- AlFe₇ [I4/mmm]: HSE density of states within about 0.2 eV of the Fermi energy 0.398 states/eV per atom, degree of spin polarisation around EF -39.32 %, largest on-site spin moment 2.871 Bohr magnetons
- Al₅NiAgRh [P3m1], at a pressure of 4 GPa: r²SCAN density of states within about 0.2 eV of the Fermi energy 0.210 states/eV per atom
- Rh [Fm-3m], +2% biaxial strain in the (110) plane, other dimensions held: HSE density of states within about 0.2 eV of the Fermi energy 0.920 states/eV per atom, Fermi velocity averaged over the Fermi surface 7.704 10⁵ m/s, strain energy per atom 22.10 meV per atom, mean in-plane stress (negative in compression) 12.45 GPa
- RuSrBa₂O₆ [R-3]: PBEsol+SOC density of states within about 0.2 eV of the Fermi energy 0.553 states/eV per atom, largest on-site spin moment 1.217 Bohr magnetons, largest single-atom μ_orb (magnitude) 0.083 Bohr magnetons
- CuPdTi2 [Pm]: GGA-PBEsol density of states within about 0.2 eV of the Fermi energy 1.058 states/eV per atom, Fermi velocity averaged over the Fermi surface 2.513 10⁵ m/s
- Nb₂C [P-3m1], (10-10) in-plane biaxial strain of +1.5%: GGA-PBEsol density of states within about 0.2 eV of the Fermi energy 0.426 states/eV per atom, Fermi velocity averaged over the Fermi surface 4.013 10⁵ m/s, strain energy per atom 4.989 meV per atom, mean in-plane stress (negative in compression) 4.727 GPa
- CdPt₅Si [P4/mmm]: LDA+SOC density of states within about 0.2 eV of the Fermi energy 0.606 states/eV per atom
- NiPt2Cu3 [Pmmm]: r²SCAN density of states within about 0.2 eV of the Fermi energy 0.600 states/eV per atom, degree of spin polarisation around EF -42.55 %, largest on-site spin moment 0.970 Bohr magnetons